Calculated properties

At the r²SCAN + T-matrix and Boltzmann transport level, an As-for-Hf substitution in m-HfO<sub>2</sub> (+1 charge state, 1 × 10²⁰ defects per cm³, excluding scattering by free carriers, isotropic average) (remark: this method missed its lab check on dopants that give free carriers; the defect's scattering is probably a little low; the host's anharmonic force constants fit less well than usual) shows a suppression of the phonon thermal conductivity at 300 K of 15 % and an increase in inverse thermal conductivity at 300 K of 14 m K/kW.
According to r²SCAN + T-matrix and Boltzmann transport, an interstitial Fe atom in wurtzite ZnO in P6<sub>3</sub>mc, no. 186 (defect conc. 1E20/cm3, q = +2, 4 unpaired e⁻, directional avg., excl. free-carrier scattering) (remark: this method missed its lab check on dopants that give free carriers; the defect's scattering is probably a little low; leaves out scattering by the defect's spin or reorientation) has a suppression of the phonon thermal conductivity at 300 K of 45 % and an increase in inverse thermal conductivity at 300 K of 17 m K/kW.
According to PBEsol (partly with r²SCAN force constants) + T-matrix and Boltzmann transport, a Pb-for-Si substitution in β-Si<sub>3</sub>N<sub>4</sub> (direction-averaged, at a neutral defect density of 1e20 cm^-3) (remark: the same calculation in r2SCAN missed its lab check; this method makes the pure crystal's conductivity far too high; a defect's relative effect may be much too large) has a suppression of the phonon thermal conductivity at 300 K of 72 %.
At the HSE06 (partly with r²SCAN force constants) + T-matrix and Boltzmann transport level, Mn on a lattice site in diamond-cubic Ge in Fd-3m, no. 227 (charge q = 0, 2S = 3, n<sub>def</sub> = 1×10²⁰ cm⁻³) (remark: the same calculation in r2SCAN missed its lab check; leaves out scattering by the defect's spin or reorientation; from a small supercell, whose images affect the defect strongly) shows a suppression of the phonon thermal conductivity at 300 K of 54 % and an increase in inverse thermal conductivity at 300 K of 17 m K/kW.
According to HSE06 (partly with r²SCAN force constants) + T-matrix and Boltzmann transport, an interstitial Cl atom in cubic BAs (+1 charge state, 1 × 10²⁰ defects per cm³, excluding phonon scattering by free carriers) (remark: the same calculation in r2SCAN missed its lab check on dopants that give free carriers; from a small supercell, whose images affect the defect strongly; rough, as an atom is too loosely held to be harmonic) has a suppression of the phonon thermal conductivity at 300 K of 90 % and an increase in inverse thermal conductivity at 300 K of 5.7 m K/kW.
At the PBEsol (partly with r²SCAN force constants) + T-matrix and Boltzmann transport level, a Pb-for-In substitution in zinc-blende InAs (+1 charge state, 1 × 10²⁰ defects per cm³, excluding phonon scattering by free carriers) (remark: the same calculation in r2SCAN missed its lab check on dopants that give free carriers; the defect's scattering is probably a little low; the host's gap nearly or wholly closes in this functional) shows a suppression of the phonon thermal conductivity at 300 K of 28 % and an increase in inverse thermal conductivity at 300 K of 18 m K/kW.
At the HSE06 (partly with r²SCAN force constants) + T-matrix and Boltzmann transport level, an interstitial W atom in zinc-blende BN (neutral, defect concentration 1 × 10²⁰ cm⁻³) (remark: the same calculation in r2SCAN missed its lab check; from a small supercell, whose images affect the defect strongly) shows a suppression of the phonon thermal conductivity at 300 K of 83 % and an increase in inverse thermal conductivity at 300 K of 5.3 m K/kW.
According to PBEsol (partly with r²SCAN force constants) + T-matrix and Boltzmann transport, interstitial Co in wurtzite AlN in P63mc (charge -1, no free-carrier scattering, 1e20 defects/cm³, averaged over directions) (remark: the same calculation in r2SCAN missed its lab check on dopants that give free carriers; the defect's scattering is probably a little low; from a small supercell, whose images affect the defect strongly) has a suppression of the phonon thermal conductivity at 300 K of 60 % and an increase in inverse thermal conductivity at 300 K of 4.8 m K/kW.
At the r²SCAN + T-matrix and Boltzmann transport level, a Ga-for-C substitution in 3C-SiC (defect charge +1, spin moment 2 μ<sub>B</sub>, concentration 1·10²⁰ cm⁻³, neglecting scattering by free electrons and holes) (remark: this method missed its lab check on dopants that give free carriers; the defect's scattering is probably a little low; leaves out scattering by the defect's spin or reorientation; may not be converged in the phonon mesh; rough, as its electronic state depends on the k-points) shows a suppression of the phonon thermal conductivity at 300 K of 67 % and an increase in inverse thermal conductivity at 300 K of 4.1 m K/kW.
According to r²SCAN + T-matrix and Boltzmann transport, an In-for-Zn substitution in cubic ZnTe (+1 charge state, 1 × 10²⁰ defects per cm³, excluding phonon scattering by free carriers) (remark: this method missed its lab check on dopants that give free carriers; the defect's scattering is probably a little low; the change in the bonds probably reaches beyond the atoms calculated) has a suppression of the phonon thermal conductivity at 300 K of 12 % and an increase in inverse thermal conductivity at 300 K of 7.6 m K/kW.
According to r²SCAN + T-matrix and Boltzmann transport, a W-for-Ga substitution in alpha-GaN (defect conc. 1E20/cm3, q = +1, 2 unpaired e⁻, directional avg., excl. free-carrier scattering) (remark: this method missed its lab check on dopants that give free carriers; the defect's scattering is probably a little low; leaves out scattering by the defect's spin or reorientation) has a suppression of the phonon thermal conductivity at 300 K of 60 % and an increase in inverse thermal conductivity at 300 K of 6.4 m K/kW.
At the PBEsol (partly with r²SCAN force constants) + T-matrix and Boltzmann transport level, a Cu-for-B substitution in c-BP (-2 charge state, 1 × 10²⁰ defects per cm³, excluding phonon scattering by free carriers) (remark: the same calculation in r2SCAN missed its lab check on dopants that give free carriers; from a small supercell, whose images affect the defect strongly) shows a suppression of the phonon thermal conductivity at 300 K of 68 % and an increase in inverse thermal conductivity at 300 K of 4.3 m K/kW.
At the r²SCAN + T-matrix and Boltzmann transport level, a Gd-for-Zn substitution in ZnInGaO<sub>4</sub> in R3m, no. 160 (orientationally averaged, ordered configuration, 1×10²⁰ cm⁻³ defects in the +1 charge state, without scattering by free carriers) (remark: this method missed its lab check on dopants that give free carriers; the defect's scattering is probably a little low; the real, disordered material conducts heat much less well; probably a little high, from the phonon mesh) shows a suppression of the phonon thermal conductivity at 300 K of 33 % and an increase in inverse thermal conductivity at 300 K of 21 m K/kW.
According to PBEsol (partly with r²SCAN force constants) + T-matrix and Boltzmann transport, a C-for-In substitution in wurtzite InN in P6<sub>3</sub>mc, no. 186 (1E20 defects/cm3 of charge +1, C relaxes away from the ideal site, no phonon scattering by carriers, direction-averaged) (remark: the same calculation in r2SCAN missed its lab check on dopants that give free carriers; the defect's scattering is probably a little low; from a small supercell, whose images affect the defect strongly; the host's gap nearly or wholly closes in this functional) has a suppression of the phonon thermal conductivity at 300 K of 78 % and an increase in inverse thermal conductivity at 300 K of 31 m K/kW.
According to PBEsol (partly with r²SCAN force constants) + T-matrix and Boltzmann transport, a Cr-for-Mg substitution in rock-salt MgO (charge q = 0, 2S = 4, n<sub>def</sub> = 1×10²⁰ cm⁻³) (remark: the same calculation in r2SCAN missed its lab check; leaves out scattering by the defect's spin or reorientation; may not be converged in the phonon mesh; sensitive to a small gap between the defect's levels) has a suppression of the phonon thermal conductivity at 300 K of 19 % and an increase in inverse thermal conductivity at 300 K of 4.3 m K/kW.
According to r²SCAN + T-matrix and Boltzmann transport, interstitial Mg in zinc-blende AlP in F-43m (charge +2, no free-carrier scattering, 1e20 defects/cm³) (remark: this method missed its lab check on dopants that give free carriers; the defect's scattering is probably a little low) has a suppression of the phonon thermal conductivity at 300 K of 40 % and an increase in inverse thermal conductivity at 300 K of 6.4 m K/kW.